Calculated properties

At the r2SCAN+D3(BJ)-ATM level, YBS3 (space group C2/m, No. 12) (+1.5% equibiaxial strain in (001)) shows a ΔE vs. the undeformed cell of 3.543 meV/atom and a mean in-plane normal stress in the tension-positive convention of 2.104 GPa.

According to DFT-r2SCAN, AlIn4As4Sb (space group R3m, No. 160) (strained +2.25% in shear between [1-100] and [11-20]) has a ΔE vs. the undeformed cell of 1.479 meV/atom and a shear stress σs of 0.735 GPa.